Simulation summary

formula; system; theory; remark; relative energy when substituting for Si in the bulk-like region of Si (main interface site = 0) [eV]; energy difference ΔE (substitutional site in the 3rd Si atomic plane minus main interfacial site) [eV]; E(Si site, 2nd atomic layer of Si) − E(main interface site) [eV]; substitutional impurity energy in the first atomic plane of silicon, referenced to the principal interfacial site [eV]; energy change on moving the impurity from the main interface site to the Si site in the bulk of WSi₂ [eV]
As_Si at the WSi₂(110)/Si(001) interface; 1.12×10¹⁴ cm⁻²; HSE06; "a nearly equal site gives another shift; an idealized interface; the same calculation in r2SCAN failed its lab check"; 0.85; 0.10; 0.00; 0.14; 1.42